Calculated properties

* In7GaSe5S3 [P3m1], at 1.5 gigapascals: r2SCANh calculated bandgap energy 1.28 eV
* YIn2AlN4 [P4/mmm]: SevenNet-l3i5 (machine-learned potential) B0 181 GPa